First-principles data

formula, space group, system, theory, result
Pd3Al, "I4/mcm, No. 140", "point defect Ge_{Al}, sublattice concentration 1/8", r²SCAN, substitution energy 0.88 eV
HfFe5, "F-43m, No. 216", -, r2SCAN+rVV10, density of states N(E) averaged over approximately EF ± 0.4 eV 0.395 states/eV per atom; spin polarization P close to the Fermi level -18.68 %; largest single-site spin moment (m_max) 3.040 Bohr magnetons